First-principles data

Within r²SCAN+SOC, valence-band holes in monoclinic C$_{7}$H$_{5}$KOS (#15) (remark: The holes are so heavy that they may hop rather than move in bands, which the calculation assumes) is found to have a S (600 K, doping 1e+18 cm⁻³) of 788 uV/K, a S (600 K, doping 1e+19 cm⁻³) of 590 uV/K, a S (600 K, doping 1e+20 cm⁻³) of 391 uV/K and a S (600 K, doping 1e+21 cm⁻³) of 187 uV/K.

orthorhombic Zn$_{2}$AlO$_{2}$N (#36) was studied in r²SCAN, where its mean Zn on-site force constant equals 167 N/m, its mean Al on-site force constant equals 384 N/m, its mean O on-site force constant equals 216 N/m and its mean N on-site force constant equals 339 N/m.

monoclinic Be$_{2}$Ge$_{2}$AsP$_{3}$ (#5) (at 300 kelvin) was studied in r²SCAN, where its a-axis κ$_{ph}$ within one 100 nm crystallite equals 14 W/m-K, its single-grain lattice thermal conductivity κ$_{l}$ (b axis, 100 nm grain) equals 13 W/m-K and its c-axis lattice thermal conductivity of a single 100 nm grain equals 14 W/m-K.

MnZrS3 (P21/m) (at 600 K) was studied in r²SCAN, where its ω at 50% κ$_{ph}$ accumulation equals 60 1/cm and its ω at 90% κ$_{ph}$ accumulation equals 177 1/cm.

rhombohedral Gd$_{6}$IrO$_{12}$ (#148) (at 600 kelvin) was studied in r²SCAN, where its phononic part of the thermal conductivity for heat flow along the crystallographic a axis equals 2.4 W/m-K, its LTC along the b-axis equals 2.4 W/m-K and its lattice thermal conductivity κ$_{l}$ in the c direction equals 2.9 W/m-K.

Within r²SCAN, triclinic In$_{4}$Sn$_{3}$O$_{12}$ (#1) is found to have a maximum phonon frequency of 720 1/cm, a highest LO phonon frequency at Γ of 716 1/cm, a mean phonon frequency of 347 1/cm, a θ$_{D}$ (from mean phonon frequency) of 665 K, a largest gap in the phonon spectrum of 17 1/cm and a vibrational zero-point energy of 64.5 meV atom⁻¹.

Within r²SCAN+SOC, CB electrons in triclinic LiYMo$_{2}$O$_{8}$ (#2) (remark: The electrons are so heavy that they may hop rather than move in bands, which the calculation assumes) is found to have a S (900 K, doping 1e+18 cm⁻³) of -839 uV/K, a S (900 K, doping 1e+19 cm⁻³) of -641 uV/K, a S (900 K, doping 1e+20 cm⁻³) of -442 uV/K and a S (900 K, doping 1e+21 cm⁻³) of -241 uV/K.

Within r²SCAN+SOC, tetragonal Li$_{3}$CuO$_{3}$ (#136) (remark: The undoped crystal's own electrons and holes change the coefficient by 10 μV/K or more up to 10¹⁸ per cm³ at 900 K, and the second set's often at heavier doping and lower temperature too. Those values hang on the gap, and on giving electrons and holes the same relaxation time. r2SCAN usually makes a gap too narrow. HSE06 gives these bands a gap of 2.91 eV; The holes are so heavy that they may hop rather than move in bands, which the calculation assumes) is found to have an undoped electrical conductivity over relaxation time along the a axis at 900 K of 0.0013 ×10¹⁸ per Ω m s and a σ$_{cc}$/τ at zero doping and T = 900 K of 0.00027 ×10¹⁸ per Ω m s.

Within r²SCAN+SOC, electrons in Sr2Pb (Pnma) (remark: The undoped crystal's own electrons and holes change the coefficient by 10 μV/K or more up to 10¹⁸ per cm³ at 600 K and up to 10¹⁹ at 900 K, and the second set's often at heavier doping and lower temperature too. Those values hang on the gap, and on giving electrons and holes the same relaxation time. r2SCAN usually makes a gap too narrow. HSE06 gives these bands a gap of 0.12 eV) is found to have a S (900 K, doping 1e+18 cm⁻³) of -202 uV/K, a S (900 K, doping 1e+19 cm⁻³) of -254 uV/K, a S (900 K, doping 1e+20 cm⁻³) of -212 uV/K and a S (900 K, doping 1e+21 cm⁻³) of -101 uV/K.

orthorhombic Gd$_{7}$YO$_{12}$ (#24) was studied in r²SCAN and HSE06, where its piezoelectric stress coefficient e$_{33}$ maximized over crystal orientation equals 0.00 C/m2, its maximum longitudinal piezoelectric coefficient d$_{33}$* equals 0.0 pC/N, its maximum piezoelectric strain constant in shear equals 0.1 pC/N, its abs(d$_{h}$) equals 0.0 pC/N, its maximum g$_{33}$ over all directions equals 0.0 mV m/N and its square of the maximum thickness-mode electromechanical coupling factor equals 0.0 %.

AgZnGaSe3 (Cm) (at 300 K) was studied in r²SCAN+rVV10, where its lattice thermal conductivity (k$_{L}$) equals 1.9 W/m-K, its lattice thermal conductivity κ$_{pure}$ of isotopically pure material equals 1.9 W/m-K, its lattice thermal conductivity κ$_{L}$ for 100 nm grains equals 1.3 W/m-K, its lattice thermal diffusivity equals 1.1 mm²/s, its ρc_v equals 1.65 MJ/(m³ K) and its anharmonic phonon linewidth as a percentage of phonon frequency (weighted by heat capacity) equals 3.4.

Within r²SCAN, orthorhombic Ba$_{2}$Si$_{5}$N$_{8}$ (#31) (at 600 kelvin) is found to have a cutoff frequency for 50% of the phonon heat transport in 100 nm grains of 213 1/cm and a cutoff frequency for 90% of the phonon heat transport in 100 nm grains of 611 1/cm.